Formula  Space group  System  Method  Remark  Result
wurtzite gallium nitride  P6<sub>3</sub>mc  B<sub>Ga</sub>-Be<sub>i</sub>, charge +2, Cs symmetry, local vibrational mode: the 4th highest of 13, shared by the defect's Be and B  r2SCAN meta-GGA  -  mode kinetic energy fraction on the defect Be 0.32; modal KE fraction (N neighbour, 1.46 Å from defect B) 0.29; mode kinetic energy fraction on the defect B 0.25; modal KE fraction (N neighbour, 1.55 Å from defect B) 0.05; modal KE fraction (N neighbour, 1.56 Å from defect B) 0.03; modal KE fraction (N neighbour, 1.64 Å from defect Be) 0.03
cubic indium phosphide  F-43m  Si<sub>In</sub> defect, charge +1, Td symmetry, local vibrational mode: the 2nd highest of 2 found about its light atoms, 3-fold degenerate, in a phonon gap  r2SCAN meta-GGA  further local modes may be missing  mode kinetic energy fraction on the defect Si 0.27; squared amplitude of the normalized mass-weighted eigenvector on a P atom 2.31 Å from the defect Si, largest of 4 such values 0.11; mode KE fraction on one P at 2.31 Å from defect Si (2nd highest of 4 values) 0.11; squared amplitude of the normalised mass-weighted eigenvector on a P atom 2.31 Å from the defect Si, 3rd largest of 4 such values 0.11; fraction of the mode's kinetic energy on a P atom 2.31 Å from the defect's Si atom (4th largest fraction among 4 such atoms) 0.10; kinetic energy fraction of the mode localized on an In atom near the defect 0.02